Calculated properties

With r²SCAN, we obtain for MgNi4Al3 (space group R-3m) a shortest Ni–Al bond length of 2.44 Å and a shortest Mg–Ni bond length of 2.53 Å.
Calculations on Ga4Bi3As (space group R3m) with r²SCAN+rVV10 yield a solar-weighted absorptance of an optically thick sample of 56 %, a visible light transmittance of a 10 nm film of 31 %, a bandwidth of hyperbolic dispersion of 0.00 eV and an avg. Im ε_inter for λ from 800 to 2500 nm of 12.
With r²SCAN, we obtain for DyV6Sn6 (space group P6/mmm) a G-modulus of 88.4 GPa, a Young's modulus E of 216 GPa, a Poisson coefficient of 0.22, a crystallographic density D_x of 8.20 g/cm^3, a B of 129 GPa and a universal anisotropy index A^U of 0.05.
With r²SCAN+U, we obtain for TlCo2PaO6 (space group Cmcm) a calculated smallest valence-to-conduction band separation at the same k-point of 2.20 eV and a calculated E_g (with SOC) of 2.08 eV.